Computed values

Li5Zn [P-62m, #189] / WC (remark: doubtful: it includes the strain energy of another functional's geometry) / mixing enthalpy (reference states: Li and Zn, both in space group P63/mmc) -53.52 meV per atom
LiZn [Cmmm, #65] / DFT-PBE (remark: doubtful: the cell and its end members may not have kept one structure) / mixing enthalpy (reference states: Li and Zn, both in space group P63/mmc) -200.4 meV per atom